RbCuTiN2 (rubidium copper titanium nitride) (P-4m2) by DFT-PBEsol => computed band gap 0.81 eV
Lu5Sc3Te (P-62m) by WC => density of states within about 0.4 eV of the Fermi level 1.101 states/eV per atom
ruthenium metal (Fm-3m) by DFT-PBE => density of states within about 0.2 eV of the Fermi level 1.113 states/eV per atom, mean Fermi velocity 6.641 10⁵ m/s
TaC (P63mc), neutral Ta vacancy (site 1 of 2), 32-atom cell by DFT-r2SCAN => density of states within about 0.4 eV of the Fermi level 0.347 states/eV per atom
HfZrSe2Te2 (P3m1), neutral Se vacancy (next to 3 Zr), 24-atom cell by r2SCAN+D3(BJ) => density of states within about 0.4 eV of the Fermi level 0.316 states/eV per atom
ordered Hf0.5Ti0.5N (Pmmn), substitutional Ge impurity at the Ti site, substituted fraction x = 1/8 by DFT-r2SCAN => density of states within about 0.4 eV of the Fermi level 0.322 states/eV per atom
ordered W0.5Mo0.5Se2 (P-6m2), substitutional Bi impurity at the Mo site, substituted fraction x = 1/4 by PBE+D3(BJ) => lattice constant a 3.368 Å, lattice constant c 12.65 Å, mean distance from the doped site to its 6 nearest neighbours 2.760 Å, change in volume per atom 4.794 %
zinc-blende Si0.5Ge0.5 (F-43m) by DFT (LDA) => volume 20.6 Å³ per atom